Simulation summary

Crystal  System  Method  Remark  Activation energy [eV]  E_b,rev referenced to the adsorbed products [eV]
otherwise hydrogen-covered germanium (001)-(2×1) surface  reaction Si2H5* + H* → SiH2* + SiH4(g) (elimination from an adsorbed fragment; the group's SiH3 leaves with the other site's H, and its Si atom bonds to that site) at neighbouring atoms of two dimers in one row (Ge-Si2H5 and Ge-H), 2.56 nm² cell  RPBE//r²SCAN+rVV10  not checked against measurements; a lower path may exist  2.35  1.50